First-principles data

Crystal & Symmetry & System & Functional & Remark & DOS near E$_F$ (about ±0.2 eV) [states/eV per atom] \\
\hline
NbPBr & P$\bar{6}$m2 & +1.5% biaxial strain parallel to (0001) & r2SCAN & doubtful & 0.386 \\